Calculated properties

- ilmenite-type CuVO3 (#148): HSE06 theoretical band gap 1.45 eV
- rhombohedral AgSbTeSe (#160): HSE06 theoretical band gap 0.15 eV